First-principles data

WMoSSe₂Te [P3m1, No. 156], +2% biaxial strain parallel to (0001); BEEF-vdW; calculated E_gap: 0.00 eV